{"formula": "trigonal Si4Ge3Sn", "sg": "P3m1, #156", "case": "point defect As_Ge (site 1 of 3), substituted fraction x = 1/12", "xc": "DFT (r2SCAN)", "lattice parameter a [Å]": 3.998, "unit-cell parameter c [Å]": 13.12, "⟨d⟩ from the doped site to its 4 NNs [Å]": 2.486, "atomic volume change ΔΩ/Ω0 [%]": 0.152}
{"formula": "CdI2-type PtSe2", "case": "point defect S_Se, substituted fraction x = 1/18", "xc": "rev-vdW-DF2", "density of states within about 0.4 eV of the Fermi energy [states/eV per atom]": 0.246}
{"formula": "monoclinic Zn4CdSSe2Te2", "sg": "Cm, #8", "xc": "Stillinger-Weber (force field)", "K0 [GPa]": 73}
{"formula": "Mg2Zn4Se3Te3", "sg": "P3m1", "case": "neutral Mg interstitial, 36-atom cell, from the pure elements", "xc": "PBE+D3", "remark": "doubtful: it includes the strain energy of another functional's geometry", "ΔEf [eV]": 1.14}
{"formula": "orthorhombic CuAl5", "sg": "Cmmm, #65", "xc": "DFT-PBEsol", "V/N [Å³ per atom]": 15.2}
{"formula": "MgZn3S2Se2", "sg": "P3m1", "case": "(11-20) surface, 4.0 Å film", "xc": "PBEsol+D3(BJ)", "remark": "doubtful: it includes the strain energy of another functional's geometry", "surface energy σ [J m⁻²]": 0.62}
{"formula": "TaV2W3", "sg": "Cmmm", "xc": "PET-OMat-S (machine-learned potential)", "K0 [GPa]": 238}
{"formula": "InSb-I", "case": "(110) facet, 4.6 Å slab", "xc": "DFT (LDA)", "surface energy σ [J m⁻²]": 0.45}